DFT results

Within HSE06 on r2SCAN geometries, an O atom (bonded to 1 In, 1 Ga and 1 Zn; 2.56 Å from the defect) at an O vacancy (charge +2; the missing O was bonded to 2 Ga and 1 Zn; nearest metals Ga at 2.3 Å, Zn at 2.4 Å, Ga at 2.4 Å, Ga at 3.1 Å and In at 3.5 Å) in InGaZnO₄ with an amorphous structure (remark: such values missed their lab check; a learned potential made the glass) is found to have an electric quadrupole coupling constant C_Q of the O-17 nucleus of 5.51 MHz.